EuHgSnS₄ (Ama2, no. 40)
functional: r2SCAN+rVV10
electron density-of-states effective mass: 0.58 m_0
conduction band effective density of states N_c at 300 K: 1.1e+19 cm⁻³
energy difference from the first conduction band to the next with the same spin: 0.01 eV
density-of-states mass m_d* for holes: 45 m_0
effective density of states at the valence band edge at 300 K: 7.6e+21 cm⁻³
ΔE to next VB (same spin): 0.00 eV

MgPuF₅ (C2/c, no. 15)
functional: r2SCAN
electron density-of-states effective mass: 37 m_0
conduction band effective density of states N_c at 300 K: 5.7e+21 cm⁻³
energy difference from the first conduction band to the next with the same spin: 0.37 eV
density-of-states mass m_d* for holes: 48 m_0
effective density of states at the valence band edge at 300 K: 8.4e+21 cm⁻³
ΔE to next VB (same spin): 0.09 eV

Ca₃P₂F (C2/c, no. 15)
functional: r2SCAN
electron density-of-states effective mass: 3.3 m_0
conduction band effective density of states N_c at 300 K: 1.5e+20 cm⁻³
E_CB2 − E_CB1: 0.32 eV
effective hole mass: 1.4 m_0
density-of-states mass m_d* for holes: 2.0 m_0
effective density of states at the valence band edge at 300 K: 6.9e+19 cm⁻³

CaMgSnF₆ (P312, no. 149)
functional: r2SCAN
electron density-of-states effective mass: 0.85 m_0
conduction band effective density of states N_c at 300 K: 2e+19 cm⁻³
E_CB2 − E_CB1: 1.43 eV
effective hole mass: 1.9 m_0
density-of-states mass m_d* for holes: 3.1 m_0
effective density of states at the valence band edge at 300 K: 1.4e+20 cm⁻³

Ca2AtBr3 (R-3m)
functional: r2SCAN+rVV10
electron density-of-states effective mass: 0.63 m_0
conduction band effective density of states N_c at 300 K: 1.2e+19 cm⁻³
E_CB2 − E_CB1: 0.24 eV
effective hole mass: 1.4 m_0
density-of-states mass m_d* for holes: 1.4 m_0
effective density of states at the valence band edge at 300 K: 4.2e+19 cm⁻³

Sr₂Ca(BO₃)₂ (R3̄m, no. 166)
functional: r2SCAN
electron density-of-states effective mass: 0.56 m_0
conduction band effective density of states N_c at 300 K: 1.1e+19 cm⁻³
E_CB2 − E_CB1: 1.47 eV
effective hole mass: 1.5 m_0
density-of-states mass m_d* for holes: 2.1 m_0
effective density of states at the valence band edge at 300 K: 7.8e+19 cm⁻³

C₄HCl₂NO₂ (P2₁/c, no. 14)
functional: r2SCAN+rVV10
electron density-of-states effective mass: 5.1 m_0
conduction band effective density of states N_c at 300 K: 2.9e+20 cm⁻³
E_CB2 − E_CB1: 0.00 eV
effective hole mass: 4.6 m_0
density-of-states mass m_d* for holes: 5.3 m_0
effective density of states at the valence band edge at 300 K: 3.1e+20 cm⁻³

Ba₂LaAg₅O₆ (C2/m, no. 12)
functional: r2SCAN
electron density-of-states effective mass: 0.94 m_0
conduction band effective density of states N_c at 300 K: 2.3e+19 cm⁻³
E_CB2 − E_CB1: 0.33 eV
effective hole mass: 1.7 m_0
density-of-states mass m_d* for holes: 3.4 m_0
effective density of states at the valence band edge at 300 K: 1.5e+20 cm⁻³

Mn₃Fe₅O₁₂ (P1, no. 1)
functional: r2SCAN+U
electron density-of-states effective mass: 9.8 m_0
conduction band effective density of states N_c at 300 K: 7.7e+20 cm⁻³
energy difference from the first conduction band to the next with the same spin: 0.04 eV
effective hole mass: 33 m_0
density-of-states mass m_d* for holes: 12 m_0
effective density of states at the valence band edge at 300 K: 1e+21 cm⁻³

elpasolite Cs₂KInF₆
functional: r2SCAN
electron density-of-states effective mass: 0.55 m_0
conduction band effective density of states N_c at 300 K: 1e+19 cm⁻³
E_CB2 − E_CB1: 2.21 eV
effective hole mass: 4.2 m_0
density-of-states mass m_d* for holes: 21 m_0
effective density of states at the valence band edge at 300 K: 2.4e+21 cm⁻³

Hg(ClO₃)(OH) (Pbcm, no. 57)
functional: r2SCAN+rVV10
electron density-of-states effective mass: 1.8 m_0
conduction band effective density of states N_c at 300 K: 5.9e+19 cm⁻³
E_CB2 − E_CB1: 0.15 eV
effective hole mass: 3.5 m_0
density-of-states mass m_d* for holes: 8.7 m_0
effective density of states at the valence band edge at 300 K: 6.5e+20 cm⁻³

Cd2SeS (P3m1)
functional: r2SCAN+rVV10
electron density-of-states effective mass: 0.13 m_0
conduction band effective density of states N_c at 300 K: 1.2e+18 cm⁻³
E_CB2 − E_CB1: 1.57 eV
effective hole mass: 0.99 m_0
density-of-states mass m_d* for holes: 1.7 m_0
effective density of states at the valence band edge at 300 K: 5.5e+19 cm⁻³